DFT results

Task: estimate the HSE06+SOC result for monoclinic GaAlTe3 [Cc].
Answer: intrinsic S(600 K) along the σ_max axis -198 μV K⁻¹, intrinsic S(900 K) along the σ_max axis -256 μV K⁻¹, Seebeck coefficient α without doping (second most conductive axis, T = 600 K) -682 μV K⁻¹, Seebeck coefficient α without doping (second most conductive axis, T = 900 K) -410 μV K⁻¹, thermoelectric power of the undoped crystal along its least conducting principal axis at 600 K -364 μV K⁻¹ and thermoelectric power of the undoped crystal along its least conducting principal axis at 900 K -281 μV K⁻¹

Q: What does r2SCAN+U and HSE06 give for kukharenkoite-(Ce) (Ba2Ce(CO3)3F)?
A: The strongest infrared line wavenumber is 1427 cm-1, the IIR of the strongest band is 3418 km/mol, the total integrated IR intensity is 11589 km/mol and the maximum polar LO phonon wavenumber is 1558 cm-1.

Task: estimate the r²SCAN result for tetragonal Zr2Ni2AlBi [I-42d] (at 300 K).
Answer: median mean free path Λ of thermal energy carriers 73 nm, κ-weighted median phonon speed 2.8 km/s and median relaxation time of heat-carrying phonons 24 ps

Task: estimate the r²SCAN result for Y2CuO4 [Cmce] (remark: has imaginary modes).
Answer: minimum phonon frequency (negative if imaginary) -25 cm-1 and ω_max 622 cm-1